First-principles data

Compound  System  Theory  Remark  Ea from the adsorbed state [eV]  Transition-state level, with the zero of energy at the separated reactants [eV]
amorphous SiO2 film surface with an areal OH density of 4.1/nm²  reaction imidazole → N2C3H3* + H* (by N-H scission, opening one of the surface's Si-O bonds), lateral cell area: 1.45 nm²  ωB97M-V//r2SCAN+rVV10  r2SCAN+rVV10 missed its lab check on barriers; one patch of a glass that a learned potential made; the slab has a lower form  2.30  1.04
OH-covered Cu2O(100) (5.6 bridging OH per nm²), a model for native Cu oxide  reaction O-H* + RuCpEt(CO)2 → O-Ru(C5H5)(CO)2* + C2H6 (RuCpEt(CO)2 = dicarbonyl(cyclopentadienyl)(ethyl)ruthenium), lateral cell area: 1.43 nm²  optB88-vdW//r2SCAN+rVV10  r2SCAN+rVV10 missed its lab check on barriers  1.64  0.78